Simulation summary

We ran rev-vdW-DF2 on Ba5BiC6H6TeIF10 in P3 and found that its average volume per atom is 16.8 Å3/atom.
We ran revTPSS on AgNa2PS4 in Pmn21 and found that its average volume per atom is 22.5 Å3/atom.
We ran HSE06 hybrid DFT on BeAsP in C2/c and found that its average volume per atom is 17.2 Å3/atom.
When SmY2Ta3O12 in P2/c is calculated with r2SCAN meta-GGA, the average volume per atom is 12.5 Å3/atom.
We ran r2SCAN+rVV10 on SnPb3Ge4Te8 in R3m and found that its average volume per atom is 30.2 Å3/atom.
We ran r2SCAN+rVV10 on K3Na3Bi2 in P-4m2 and found that its average volume per atom is 31.9 Å3/atom.
When intermetallic Co13Ga3 in Amm2 is calculated with r2SCAN meta-GGA, the average volume per atom is 11.3 Å3/atom.
We ran r2SCAN meta-GGA on Al6Sb4O15 in P3 and found that its average volume per atom is 13.5 Å3/atom.
When Rb2TeSeS in Cc is calculated with r2SCAN+rVV10, the average volume per atom is 33.1 Å3/atom.
When nickel stannate in R-3 is calculated with r2SCAN+U, the average volume per atom is 11.2 Å3/atom.
When WRb2O2F4 in Cm is calculated with r2SCAN meta-GGA, the average volume per atom is 16.7 Å3/atom.
When intermetallic TcBe in Pmma is calculated with GGA-PBEsol, the average volume per atom is 11.2 Å3/atom.